First-principles data

| Crystal | Symmetry | Case | Theory | net spin moment [μ_B/atom] |
|---|---|---|---|---|
| CoNi3 | No. 194 | (0001) surface plane, 8.0 Å film | DFT (LDA) | 0.90 |